Within r²SCAN, HfGa (Cmcm) is found to have a ΔEf of -0.60 eV atom⁻¹.